Calculated properties

At the RPBE//r2SCAN+rVV10 level, the reaction O-H* + TiCl4 → O-TiCl3* + HCl (first ligand exchange) on hydroxylated monoclinic ZrO2(-111), with 4.5 bridging OH per nm² (1.33 nm² cell) (remark: not checked against measurements) shows a binding energy before reaction (negative if bound) of -0.74 eV, an energy of the separated products relative to the separated reactants of -0.67 eV, an energy of reaction from isolated reactants to adsorbed products, before any product desorbs of -0.74 eV and an energy of desorption of the gaseous product of 0.07 eV.
According to r2SCAN-D4//ωB97X-D3(BJ), the gas-phase dissociative ionization e⁻ + CH2Ph → Ph + CH2⁺ + 2 e⁻ (parent molecule: benzyl radical) (remark: not checked against measurements) has a thermochemical threshold at 0 K of 15.66 eV.
At the PBEsol level, rutile TiO2 with 1 Ge for Ti in 8 formula units ((110) film clamped to the lattice of IrO2, space group Cm, the ideal rutile cell's axes a ≤ b, single domain at 0 K and fixed strain) (remark: the same calculation in r2SCAN+rVV10 missed its lab check; for one orientation of the dopants; the cell is polar, so this may be a frozen ferroelectric's response; r2SCAN+rVV10 missed a lab check of how strain shifts anatase's soft mode; undoped rutile TiO2 comes out much too soft) shows an out-of-plane ΔP at 1 MV/cm (softer polarity) of 10.79 μC/cm² and a stored energy density at an out-of-plane field of 1 MV/cm in the softer direction of 5.59 J/cm³.
According to HSE06, the in-layer Si interstitial defect in free-standing ML 2H-MoSe2 (remark: the same atoms are lower as another defect; not checked against measurements) has a binding energy of the free neutral atom to the sheet (positive if bound) of 1.56 eV.
At the HSE06 (relaxed in HSE06) + transition-state theory with r2SCAN prefactors level, O-vacancy defect in low-density a-InGaZnO4 (5.24 g cm⁻³) (168-atom cell, configuration 4) (remark: a learned potential made the glass; not checked against measurements) shows an effective activation energy of defect diffusion, charge state +2, 100 to 400 °C of 1.68 eV and a lg(D0 / cm² s⁻¹), charge state +2, Arrhenius fit over 100–400 °C of -2.8.
According to ωB97M-V//ωB97X-D3(BJ), the gas-phase dissociative electron attachment e⁻ + SiMe2Et → SiMeEt⁻ + CH3 (remark: not checked against measurements) has a thermochemical threshold at 0 K of 2.19 eV.
According to r2SCAN+rVV10, a freestanding (112)-oriented tetragonal HfO2 (P42/nmc) thin film with a thickness of 8 cation layers (1 adsorbed H2O per face per 36 Å² surface unit cell, indices based on a 3.6 × 3.6 × 5.2 Å unit cell) (remark: not checked against measurements; it may have no barrier to the lower form; sensitive to the arrangement of H; only metastable) has an interlayer relaxation between cation layers 1 and 2 relative to the bulk (numbered from the surface with the higher vacuum level) of -8.3 %, an interlayer relaxation between cation layers 2 and 3 relative to the bulk (numbered from the surface with the higher vacuum level) of 3.6 %, an interlayer relaxation between cation layers 3 and 4 relative to the bulk (numbered from the surface with the higher vacuum level) of 0.6 %, an interlayer relaxation between cation layers 4 and 5 relative to the bulk (numbered from the surface with the higher vacuum level) of -0.3 %, an interlayer relaxation between cation layers 5 and 6 relative to the bulk (numbered from the surface with the higher vacuum level) of 0.7 % and an interlayer relaxation between cation layers 6 and 7 relative to the bulk (numbered from the surface with the higher vacuum level) of 3.8 %.
At the HSE06 level, Na on Zr's site in PbZrO3 (Pbam) (remark: the host's gap is unsure) shows a (-1/-3) CTL above the VBM of 0.73 eV and a (-1/-3) CTL below the CBM of 3.15 eV.
At the one-shot HSE06 on r2SCAN+rVV10 orbitals and geometries level, a free-standing (001) film of 3 cation layers cut from polar orthorhombic (Pca21) Hf0.5Zr0.5O2 (polar axis c, Hf and Zr in alternate planes, with 1 × (OH⁻ added on the positive face and H⁺ added on the negative face) per 26 Å² cell) (remark: not checked against measurements) shows a surface energy σ (mean of both faces, relative to the crystal and free H2O at 0 K) of 1.21 J m-2, an E_form from bulk monoclinic P21/c and free molecular H2O at 0 K of 731.0 meV per cation, a ΔE_bulk of the parent phase relative to the m-phase (P21/c) of 66.7 meV per cation and an E(products) − E(reactants) per pair of charges put on the faces when the bare slab takes up H2O of -3.140 eV.
At the ωB97M-V/SMD//B3LYP-D4 level, aqueous Ge-Sn oxidation by CH3CO3H (GeSn cluster model: GeH3-SnH3) (oxidation by a one-step mechanism, 1 mol dm⁻³ etchant, 3 explicit water molecules added) (remark: this method missed its lab check; B3LYP-D4 and ωB97M-V disagree, so the saddle may be misplaced; probably too high, as this functional overestimates saddles with a long O-O bond) shows an effective activation Gibbs energy at 25 °C (maximum rise above the lowest preceding minimum, reactants included) of 139.0 kJ mol⁻¹, a log10 of the per-bond transition state theory rate in s⁻¹ at 25 °C in 1 M etchant of -11.6 and a log_10 of the second-order transition-state theory rate constant per bond in M⁻¹ s⁻¹ (25 °C, dilute limit) of -11.6.
At the PBE0-D3(BJ)//ωB97X-D3(BJ) level, the gas-phase dissociation Ti(C5Me5)(OMe)3 → Ti(OMe)3 + C5Me5 (remark: not checked against measurements) shows a bond dissociation energy at 0 K of 2.82 eV.
At the scalar-relativistic r2SCAN level, a neutral S atom interacting with a neutral Sc atom in vacuum (positive sign corresponds to δ+ on Sc, lowest electronic state obtained) shows a dipole moment function μ(R) at R = 0.45 Å of 6.46 D, a dipole moment function μ(R) at R = 0.5 Å of 6.36 D, a dipole moment function μ(R) at R = 0.6 Å of 3.88 D, a dipole moment function μ(R) at R = 0.7 Å of 2.58 D, a dipole moment function μ(R) at R = 0.8 Å of 1.45 D and a dipole moment function μ(R) at R = 0.9 Å of 1.62 D.